Compound; System; Theory; Remark; Log10 of the uptake rate on Mo(110) over that on Si3N4 (150 °C); Log10 of the uptake rate on Mo(110) over that on Si3N4 (250 °C); Log10 of the uptake rate on Mo(110) over that on Si3N4 (350 °C)
bare Mo(110) against amorphous Si3N4 having 4.3 NH2 and 4.3 NH sites per nm²; "initial uptake of bis(cyclopentadienyl)dihydridomolybdenum after the inhibitor (dimethylamino)trimethylsilane (100 Pa; a full layer wherever it stays), 10 Pa precursor partial pressure"; transition-state theory on optB88-vdW//r2SCAN+rVV10 (no better than guessing on published processes); "r2SCAN+rVV10 missed its lab check on sticking probabilities; first steps on ideal surfaces, not a film's selectivity; one patch of a glass that a learned potential made; the slab has a lower form; this approach missed its lab check on selectivity; uptake on Mo(110) is rough"; 13.1; 10.7; 9.1